First-principles data

[GGA-PBEsol] PdCs2TeSe (space group Pmc21) (remark: doubtful: the cell and its end members may not have kept one structure): mixing energy relative to Cs2PdTe2 and Cs2PdSe2 in the Pbam structure = 5.476 meV atom⁻¹
[MACE-MPA-0 (machine-learned potential)] Pd2Cs4Te3Se (space group Pm) (remark: doubtful: the cell and its end members may not have kept one structure): mixing energy relative to Cs2PdTe2 and Cs2PdSe2 in the Pbam structure = 8.927 meV atom⁻¹